1. GeP$_{3}$ in R$\bar{3}$m, no. 166, spin-orbit: if heavy: linear response in r2SCAN electron-phonon coupling λ 0.38
2. Ti$_{8}$N$_{7}$ in Fm$\bar{3}$m, no. 225, spin-orbit: if heavy: linear response in r2SCAN electron-phonon coupling λ 0.95
3. Ga$_{3}$Zn in Cm, no. 8, spin-orbit: if heavy: linear response in r2SCAN electron-phonon coupling λ 0.51
4. LiCu2 in Fd-3m, spin-orbit: if heavy: linear response in r2SCAN electron-phonon coupling λ 0.27
5. Nb$_{2}$ZrC$_{3}$ in I4/mmm, no. 139: linear response in PBEsol electron-phonon coupling λ 0.73
6. Zn$_{2}$Mg$_{3}$Ba in P6/mmm, no. 191, spin-orbit: if heavy: linear response in r2SCAN electron-phonon coupling λ 0.54
7. CaNb2CN2 in P63/mmc: linear response in PBEsol electron-phonon coupling λ 0.55
8. Nb$_{3}$BN in R$\bar{3}$, no. 148, spin-orbit: if heavy: linear response in r2SCAN electron-phonon coupling λ 0.70
9. TiNb2Cu in P4/nmm, spin-orbit: if heavy: linear response in r2SCAN electron-phonon coupling λ 1.27
10. Nb$_{2}$Ti$_{3}$C$_{3}$N$_{2}$ in R$\bar{3}$m, no. 166, spin-orbit: if heavy: linear response in r2SCAN electron-phonon coupling λ 0.72
11. Pt$_{3}$Zr$_{3}$Hf$_{2}$ in P6$_{3}$/mcm, no. 193: linear response in r2SCAN electron-phonon coupling λ 0.78
12. Ti$_{7}$N$_{6}$ in R$\bar{3}$, no. 148, spin-orbit: if heavy: linear response in r2SCAN electron-phonon coupling λ 0.40
13. ZnMoTi$_{2}$ in Fm$\bar{3}$m, no. 225, spin-orbit: if heavy: linear response in r2SCAN electron-phonon coupling λ 0.78
14. In$_{8}$CuMo$_{2}$ in P4/mmm, no. 123, spin-orbit: if heavy: linear response in r2SCAN electron-phonon coupling λ 0.24
15. Mg$_{2}$B$_{2}$O in R$\bar{3}$m, no. 166, spin-orbit: if heavy: linear response in r2SCAN electron-phonon coupling λ 0.64
16. Ti$_{3}$S$_{4}$ in P6$_{3}$/m, no. 176, spin-orbit: if heavy: linear response in r2SCAN electron-phonon coupling λ 0.22
17. Ni$_{3}$CoP$_{8}$ in R$\bar{3}$, no. 148, spin-orbit: if heavy: linear response in r2SCAN electron-phonon coupling λ 0.51
18. MgAl3 in Pm-3m, spin-orbit: if heavy: linear response in r2SCAN electron-phonon coupling λ 0.39
19. NbTa$_{3}$Ca$_{4}$N$_{8}$ in R$\bar{3}$m, no. 166: linear response in PBEsol electron-phonon coupling λ 0.89
20. Pd$_{3}$S in Cmcm, no. 63, spin-orbit: if heavy: linear response in r2SCAN electron-phonon coupling λ 0.20
21. SrPd2Ge in R-3m: linear response in PBEsol electron-phonon coupling λ 0.50
22. Al$_{3}$Ca in R$\bar{3}$m, no. 166, spin-orbit: if heavy: linear response in r2SCAN electron-phonon coupling λ 0.49
23. Cu6GeAs in Fm-3m: linear response in r2SCAN electron-phonon coupling λ 0.40
24. Pd$_{6}$PH$_{2}$ in P222$_{1}$, no. 17: linear response in r2SCAN electron-phonon coupling λ 0.33
25. Nb$_{13}$ZrN in P4/mmm, no. 123: linear response in PBEsol electron-phonon coupling λ 1.19
26. Tc$_{5}$Si$_{3}$ in P6$_{3}$/mcm, no. 193, spin-orbit: if heavy: linear response in r2SCAN electron-phonon coupling λ 0.47
27. In$_{2}$Mg$_{6}$N in P4/mmm, no. 123: linear response in r2SCAN electron-phonon coupling λ 0.33
28. MoRe3O8 in P2: linear response in PBEsol electron-phonon coupling λ 0.22
29. In$_{3}$S$_{4}$ in C2/m, no. 12: linear response in r2SCAN electron-phonon coupling λ 0.64
30. DyPtIn in P-62m: linear response in r2SCAN electron-phonon coupling λ 0.74
31. InNb$_{4}$Zr$_{2}$ in P4/nmm, no. 129: linear response in r2SCAN electron-phonon coupling λ 1.20
32. CdYLa$_{6}$ in R32, no. 155, spin-orbit: if heavy: linear response in r2SCAN electron-phonon coupling λ 1.62